First-principles data

Q: What does DFT (PBEsol) give for PbTe (space group Cmcm)?
A: The energy difference ΔE vs. the rock salt (B1) structure is 41.50 meV/atom.

Task: estimate the PET-MAD-S 1.6 (machine-learned potential) result for VN (space group P4/nmm).
Answer: energy difference ΔE vs. the rock salt (B1) structure -24.72 meV/atom